Calculated properties

HSE06 run on W2BiAgO8 (C2/m) finished: computed band gap = 3.90 eV
r2SCAN+rVV10 run on Sn4In8VMg3As16 (Cm) finished: computed band gap = 0.00 eV
r2SCAN run on Ag2S (Cmcm) finished: computed band gap = 1.49 eV; vs expt.: Ag2S (P21/c): band gap 0.9 eV (300 K)
HSE06 run on MnIr7N16 (P1) finished: computed band gap = 0.65 eV
DD-RSH-CAM with spin-orbit coupling run on CdAg4Si2S7 (Cc) finished: computed band gap = 2.89 eV
HSE06 run on Zr7GeMo4O16(PO4)8 (P1) finished: computed band gap = 4.80 eV
HSE06 run on Sc4Ba3O9 (R-3m) finished: computed band gap = 4.95 eV
r2SCAN+rVV10 run on cubic Ca2Ge finished: computed band gap = 0.79 eV
HSE06 run on ordered Mg0.2Cd0.8Te (I-4) finished: computed band gap = 1.86 eV
HSE06 run on Al2CaAs2O7 (R32) finished: computed band gap = 5.54 eV
r2SCAN run on 6H-perovskite Ru2FeBa3O9 finished: computed band gap = 0.00 eV
r2SCANh run on SnTi7Ca32N32 (P1) finished: computed band gap = 2.46 eV
HSE06 run on Na24Er7LuBr48 (P-1) (remark: 4f levels left out) finished: computed band gap = 5.58 eV
r2SCAN run on SrFe2AsP (I4mm) finished: computed band gap = 0.00 eV
HSE06 run on Rh8PbSr7Te8O48 (P1) finished: computed band gap = 1.88 eV
r2SCAN run on Sc5SbTe4 (R-3m) finished: computed band gap = 0.00 eV